Simulation summary

Task: estimate the r2SCAN+rVV10 result for the band of the O-H stretch of hydrogen-bonded OH bonded to Si (the lower in wavenumber of 2 such; one mode per cell) at the reacting site after the step O-Hf(C5H5)(NMe2)2* → O-HfH(C5H5)(NMe2)* + MeN=CH2 (earlier: HfCp(NMe2)3 binds at O-H and loses NMe2 as HNMe2) on SiO2(101) (α-cristobalite, 4.9 single silanols/nm²) (1.6 nm² per periodic cell) (remark: not checked against measurements; the product may have lower forms).
Answer: IR intensity per cell with the field normal to the surface 43 km/mol

Task: estimate the rev-vdW-DF2 result for the band of the symmetric W-F stretch of F bonded to Ru and W (one mode per cell) at the reacting site after the step WF6 → WF5* + F* on Ru(0001) (clean) (1.0 nm² per periodic cell) (remark: not checked against measurements; the product may have lower forms).
Answer: IR intensity per cell with the field normal to the surface 4.9 km/mol

Task: estimate the PBEsol result for the band of the C-C stretch of CH3 bonded to C (mixed with the rock of CH3 bonded to C; bend of CH bonded to two C and Ru; the lower in wavenumber of 2 such; one mode per cell) at the reacting site after the step Si-H* + Ru(EtCp)(dmpd) → Si-Ru(EtCp)* + Hdmpd (dmpd = 2,4-dimethylpentadienyl) on H-passivated Si(100)-2×1 surface made up of H–Si–Si–H dimers (1.2 nm² per periodic cell) (remark: not checked against measurements; the product may have lower forms).
Answer: IR intensity per cell with the field normal to the surface 0.2 km/mol

Q: What does rev-vdW-DF2 give for the band of the Si-N stretch of NH2 bonded to Si (2 modes per cell) at the reacting site after the step N-H* + HfCl4 → N-HfCl3* + HCl on β-Si3N4(10-10) functionalized with NH2 at 4.5/nm² and NH at 4.5/nm² (1.3 nm² per periodic cell) (remark: not checked against measurements; the product may have lower forms)?
A: The IR intensity per cell with the field normal to the surface is 5.0 km/mol.

Q: What does rev-vdW-DF2 give for the band of the antisymmetric Mo-F stretch of F bonded to Mo (3 modes per cell) at the reacting site before the step O-MoF5* + H2O → O-MoF4(OH)* + HF (earlier: MoF6 binds at O-H and loses F as HF) on hydroxylated α-Al2O3(0001), with 15.3 bridging OH per nm² (1.4 nm² cell) (remark: not checked against measurements; less sure, as it couples to atoms that were held)?
A: The IR intensity per cell with the field normal to the surface is 9.5 km/mol.

Task: estimate the rev-vdW-DF2 result for the band of the C-O stretch of O bonded to C and Rh (one mode per cell) at the reacting site after the step CoCp(CO)2 → Co(C5H5)(CO)* + CO* on Rh(111) (clean) (1.0 nm² per periodic cell) (remark: not checked against measurements; the product may have lower forms).
Answer: IR intensity per cell with the field normal to the surface 14 km/mol